compound  symmetry  case  method  remark  result
interfacial H in the Ir(111)/N-TaN(0001) coincidence interface (N-terminated TaN, WC structure type)  -  one impurity atom per 1.02 nm², near-coincidence match of 16:13 surface cells, in-plane rotation 13.9°, misfit accommodated by straining TaN 2.7% and 2.7%  RPBE  the same calculation in r2SCAN missed its lab check; an idealized interface, with no sites tried inside the TaN; the fracture surfaces are metastable  Rice-Wang change in work of separation per solute atom, solute on the Ir fracture surface (negative if embrittling) -0.60 eV
Ge on S's site in free-standing monolayer 2H-WS2  -  -  HSE06 hybrid DFT  such values missed their lab check  (−/0) CTL above the VBM 1.32 eV; (−/0) CTL below the CBM 1.04 eV; ε(0/-1) − E_vac -4.79 eV; (2−/−) CTL above the VBM 2.37 eV; (2−/−) CTL below the CBM -0.01 eV; ε(-1/-2) − E_vac -3.74 eV
amorphous Si3N4 surface with 4.3 NH2 nm⁻² and 4.3 NH nm⁻²  -  reaction N-H* + MoO2Cl2 → N-MoO2Cl* + HCl at a full inhibitor layer of pinacolborane (bound by HBpin + H* → BC6H12O2* + H2; 1.7 per nm²), in-plane cell area 1.16 nm², pressure of the gas 10 Pa  transition-state theory on r2SCAN+rVV10  not checked against measurements; an unconfirmed saddle; its edge-sharing tetrahedra may be unusually reactive; one patch of a glass that a learned potential made; the slab has a lower form; with estimated vibrations  activation energy of the reaction from the adsorbed state, from the local Arrhenius slope at 400 °C 1.24 eV; log10(A / s⁻¹) for the reaction from the adsorbed state at 400 °C 13.2; base-10 logarithm of the unimolecular rate constant from the adsorbed state in s⁻¹ at 400 °C 3.9; log10 of the reaction probability at 400 °C -7.8
the reaction Ru(dmbd)* → Ru* + dmbd* on Al-terminated RuAl(100)  -  dmbd: 2,3-dimethylbutadiene  rev-vdW-DF2  DFT didn't follow the whole path  r(Ru···C) of the scissile bond in the transition structure 2.26 Å; ν‡ (magnitude of the imaginary frequency, fixed slab) 77 cm^-1; net charge on the adsorbate at the saddle point (Bader partitioning) -2.98 e; zero-point energy contribution to the forward activation barrier -0.13 eV
InGaZnO4  No. 10  Si at the Ga position adjacent to N at the O position (SiGa–NO), Ga and Zn arranged in rows, defect charge +1, total spin 1/2, O position surrounded by 2 Ga and 2 Zn at an average distance of 2.03 Å, approximate point group C1  PBEsol on HSE06 geometries  -  summed spin population Σρ(Ga) 0.00 electrons; summed spin population Σρ(In) 0.00 electrons; summed spin population Σρ(N) 0.70 electrons; summed spin population Σρ(O) 0.27 electrons; summed spin population Σρ(Si) 0.00 electrons; summed spin population Σρ(Zn) 0.04 electrons
aqueous SiF2O(SiH2O) + HF ring-opening reaction (Si–O scission at SiF2-O, cluster model of strained SiO2)  -  plus 3 explicit H2O, etchant conc. 1 M, proceeding associatively  LC-ωPBE-D3(BJ)/SMD//B3LYP-D4  this method missed its lab check; rough, as its top isn't a saddle  maximum Gibbs energy rise from the reactants or any minimum to a later transition state at 25 °C 37.7 kJ/mol; log10 of the reaction rate per bond in 1/s from the Eyring equation at 25 °C with 1 M etchant 6.2
Si(100)-(2×1) passivated with one H per dimer atom (two per dimer)  -  etch step (*Si)SiCl3 + Cl(g) → *Si• + SiCl4(g) (Cl• breaking the last Si-Si back bond; once the site has reacted with 2 HCl), cell area 1.18 nm²  rev-vdW-DF2//r2SCAN+rVV10  not checked against measurements; its electronic state is in doubt  ΔE_des of the gaseous product 0.36 eV
amorphous phase of In-Ga-Zn-O with 1:1:4 cation stoichiometry  -  Zn atom (bonded to 4 O at 1.92 to 1.97 Å), defect-free quenched configuration #1  r2SCAN meta-GGA  such values missed their lab check; a learned potential made the glass  ⁶⁷Zn C_Q 15.0 MHz; EFG asymmetry parameter η 0.37
amorphous In-Zn-O with In:Zn = 5:1  -  In atom (neighbours O at 2.10, 2.12, 2.15, 2.18 and 2.22 Å; nearest metal In at 3.20 Å; 3.93 Å from the defect) at an O vacancy (charge +1; the missing O was bonded to 3 In; nearest metals In at 2.1 Å, In at 2.5 Å, In at 2.6 Å, In at 3.1 Å and In at 3.3 Å)  r2SCAN meta-GGA  a learned potential made the glass; it may ionize in a larger cell; this form is never the stable one in HSE06  s contribution to the local spin moment in the PAW sphere 0.005 electrons; atomic p spin population (PAW sphere) 0.000 electrons; atomic d spin population ρ_d within the PAW radius 0.000 electrons
gas-phase protolysis Rh(cod)Cp + N2H4 → Rh(NH2NH)(cod) + CpH  -  cod: 1,5-cyclooctadiene  PW6B95-D3(BJ)//ωB97X-D3(BJ)  the same calculation in ωB97M-V missed its lab check on activation energies; the saddle lies below the separated products  singlet TS enthalpy relative to isolated reactants (T = 298 K) 129.5 kJ/mol
a-Ta2O5 (4.7 OH/nm²)  -  reaction [C2H3O2]* + Ru(tmm)(CO)3 → [C2H3O2]Ru(tmm)(CO)2* + CO (Ru(tmm)(CO)3 = tricarbonyl(trimethylenemethane)ruthenium) at a full inhibitor layer of acetic acid (bound by AcOH + OH* → C2H3O2* + H2O; 3.9 per nm²), less one molecule per cell,, in-plane cell area 1.27 nm², pressure of the gas 10 Pa  transition-state theory on optB88-vdW//r2SCAN+rVV10  not checked against measurements; from a constrained structure, not a true saddle; one patch of a glass that a learned potential made; the slab has a lower form; with estimated vibrations  log10 of the net rate per site in s⁻¹ at 150 °C, ignoring competing reactions -8.2; log10 of the net rate per site in s⁻¹ at 250 °C, ignoring competing reactions -5.4; log10 of the net rate per site in s⁻¹ at 350 °C, ignoring competing reactions -4.6
Sc-doped layered hexagonal GaN (16.7% of cation sites, layers held flat)  -  in-plane cell vectors of the wurtzite phase's (0001) plane scaled by -3% biaxial strain, one special quasi-random Ga40Sc8N48 cell  DFT-LDA  not checked against measurements  energy referenced to the wurtzite film 601.5 meV per formula unit
the gas-phase silylation Ru(C2H5)Cp(CO)2 + SiHCl3 → Ru(SiCl3)Cp(CO)2 + C2H6  -  -  PW6B95-D3(BJ)//ωB97X-D3(BJ)  not checked against measurements; part of the path wasn't followed, so the barrier may be higher  singlet TS enthalpy relative to isolated reactants (T = 298 K) 145.0 kJ/mol
Bi-doped tetragonal (P42/nmc) Hf0.5Zr0.5O2 with Bi on 18.8% of cation sites and compensating vacancies on 4.69% of O sites  -  zero external stress, random alloy modelled by one Hf13Zr13Bi6O61 SQS  DFT (PBEsol)  the same calculation in r2SCAN+rVV10 missed its lab check; the tetragonal cell is distorted, and is tetragonal only on average  mean static dielectric constant at fixed strain 38.3; minimum principal value of the static relative permittivity tensor at fixed strain 34.4; middle eigenvalue of the static dielectric tensor at fixed strain 37.5; largest principal static relative permittivity ε^S 43.1
amorphous Ga-Zn-O with Ga:Zn = 1:1  -  O atom (bonded to 4 Zn at 1.93 to 2.01 Å), defect-free quenched configuration #2  LAK on r2SCAN geometries  such values missed their lab check; a learned potential made the glass  ¹⁷O quadrupole coupling C_Q (eQV_zz/h) 1.54 MHz
ZrCo2Si2  No. 139  structure optimized with r2SCAN  DFT (PBEsol)  -  average Fermi velocity 4.76 ×10⁵ m/s